Calculated properties

HSE06@PBE gives α-gallium oxide [R-3c] (+2% [0001] uniaxial strain, lateral dimensions fixed) a calculated minimum direct band gap of 4.367 eV. Experimentally, unstrained Ga2O3 (α (corundum), R-3c) has a smallest direct gap of 5.3 eV.